First-principles data

compound; case; theory; remark; desorption energy of the gas-phase product [eV]
α-cristobalite SiO2(101) with a single-silanol density of 4.9 nm⁻²; reaction O-H* + SiH3(NSi2H6) → O-SiH2(NSi2H6)* + H2 (first ligand exchange), simulation box cross-sectional area: 1.63 nm2; r2SCAN+rVV10; "not checked against measurements; includes a rearrangement after desorption"; -0.14